Calculations on Y<sub>2</sub>Os<sub>3</sub>Be in R-3m (wavelength: 450, thickness: 10) with PBEsol, from the optical spectrum yield a Drude plasma energy ħω_p of 3.96 eV.